At the PBEsol level, Ti5Pt3Ni2Ge5 (C2) (at 5 GPa) shows a V/N of 16 Å³ per atom.
At the WC level, infinite-layer CaCuO2 shows a V/N of 12 Å³ per atom.
At the r²SCAN level, orthorhombic Cu2HgS4Sn (Aem2) shows a V/N of 22 Å³ per atom.
At the PBEsol level, monoclinic ordered Ga0.625Al0.375As (Cm) (at p = 8 GPa) shows a V/N of 21 Å³ per atom.